First-principles data

| crystal | symmetry | case | measured | functional | remark | work function φ [eV] |
|---|---|---|---|---|---|---|
| HfZr2TiN2(010) | Amm2, no. 38 | film thickness 7.7 Å | - | DFT-PBE | - | 3.38 |
| Ni2GaSb(100) | Pmn21, no. 31 | film thickness 5.5 Å | - | DFT-PBEsol | - | 4.75 |
| NbSnS4 | - | Al substituting for Sn in a sheet, 25% Al | - | DFT-PBE | - | 5.68 |
| Ti2NCl | P-3m1 | (10-10) surface, 5.3 Å film | - | DFT-PBE | - | 3.36 |
| niobium monohydride (NbH) | - | slab cut parallel to the (001) plane, thickness ≈ 8 Å | - | revPBE | - | 3.53 |
| TiRuGe | - | slab cut parallel to the (001) plane, approximately 12 Å thick, indexed in the ordered unit cell, with W on the outermost Ti sites | - | DFT-PBEsol | - | 4.25 |
| InSb | - | (100) film, about 12 Å thick, with P for the outermost Sb | - | DFT (LDA) | - | 4.73 |
| Ta2NbC3(001) | I4/mmm, no. 139 | film thickness 6.7 Å | - | DFT-PBE | - | 3.55 |
| TiNbC2(110) | P4/mmm, no. 123 | film thickness 6.6 Å | - | DFT-PBEsol | - | 3.77 |
| PtNi4Al5(110) | P4/mmm, no. 123 | film thickness 8.2 Å | - | DFT-PBEsol | - | 4.81 |
| Ba2CuO3 | - | (001) film, about 13 Å thick (on the ordered crystal's own axes), with Pb for the outermost Ba | - | DFT (LDA) | - | 4.15 |
| molybdenum monocarbide (MoC) | - | slab cut parallel to the (11-20) plane, roughly 7 Å in thickness, outermost C sites occupied by Ge | - | DFT-PBE | - | 4.64 |
| Pd2Au3 | - | slab cut parallel to the (100) plane, approximately 8 Å thick, {211} in cubic notation | - | DFT-PBE | - | 5.03 |
| nickel monosilicide (NiSi) | - | slab cut parallel to the (010) plane, roughly 10 Å in thickness, outermost Ni sites occupied by Pd | - | DFT-PBEsol | - | 4.95 |
| tin (Sn) | - | slab cut parallel to the (111) plane, roughly 8 Å in thickness, outermost Sn sites occupied by Sb | - | DFT-PBE | - | 4.49 |
| PtNiGe2(010) | P21/m, no. 11 | film thickness 3.6 Å | - | DFT-PBEsol | - | 4.95 |
| Si2C3 | - | slab cut parallel to the (001) plane, roughly 8 Å in thickness, outermost Si sites occupied by Sn | - | DFT-PBE | - | 3.90 |
| WAlBi(100) | I4mm, no. 107 | film thickness 8.8 Å | - | DFT-PBE | - | 3.90 |
| Nb2AsP(010) | Imm2, no. 44 | film thickness 6.9 Å | - | DFT-PBE | - | 4.60 |
| IrPd2NiGe2(100) | P4/nmm, no. 129 | film thickness 5.6 Å | - | DFT-r2SCAN | - | 4.80 |
| Fe2GeSi | P21 | (100) surface, 13.7 Å film | - | DFT-r2SCAN | doubtful | 4.50 |
| iron monoboride (FeB) | - | slab cut parallel to the (010) plane, roughly 7 Å in thickness, outermost Fe sites occupied by Mn | - | WC | - | 4.47 |
| molybdenum mononitride (MoN) | P63/mmc, no. 194 | (11-20) surface, film thickness 5.6 Å | MoN (phase not stated): work function = 5.33 eV (capacitor top electrode material) | DFT-PBE | - | 4.27 |
| manganese arsenide (MnAs) | Pnma, no. 62 | (001) surface, film thickness 11.9 Å | - | AM05 | - | 4.63 |